DFT results

* 4H-SiC (P63mc), F on the C site next to vanadium on the Si site, 4H polytype, charge -1, spin 3/2, on the hexagonal site of Si and the quasi-cubic site of C, about Cs symmetry, nucleus: Si with 3 C at 1.86 to 1.93 Å, 2.77 Å from the atom with the most spin, mean of 2 alike: HSE06 (remark: the isotropic part lacks core polarization) ²⁹Si HFC Axx (principal value of smallest magnitude) -32.5 MHz, ²⁹Si principal hyperfine coupling constant (intermediate in magnitude) -33.9 MHz, silicon-29 hyperfine interaction along the principal axis of strongest coupling -52.6 MHz